Within PBEsol, the (010) surface plane of Sc6SnZn5 in Cmmm (7.1 Å film) is found to have an E_vac − EF of 3.9 eV.

CrRh4 in I4/m was studied in v2-sregTM, where its electronic density of states near the Fermi level (within about 0.2 eV) equals 0.988 states/eV per atom, its degree of spin polarisation around EF equals 22.32 % and its largest atomic spin magnetic moment equals 2.107 Bohr magnetons.